Calculated properties

Crystal; Symmetry; Case; Method; Result
Cd4TeSe3; Pmm2; (010) surface, ending in CdSe over CdSe and CdTe and, on the other side, ending in CdSe over CdTe; r²SCAN+rVV10; "γ_avg 0.46 J/m²; average of the principal surface stresses (mean of both faces, tension positive) 0.2 N/m"
La2MoO6; I41/acd; Mo on La's site; r²SCAN with HSE06 band edges; "(3+/2+) thermodynamic transition level above the valence band edge 2.45 eV; (3+/2+) thermodynamic transition level below the conduction band edge 1.55 eV; (2+/1+) thermodynamic transition level above the valence band edge 2.49 eV; (2+/1+) thermodynamic transition level below the conduction band edge 1.51 eV; (1+/0) thermodynamic transition level above the valence band edge 3.37 eV; (1+/0) thermodynamic transition level below the conduction band edge 0.63 eV"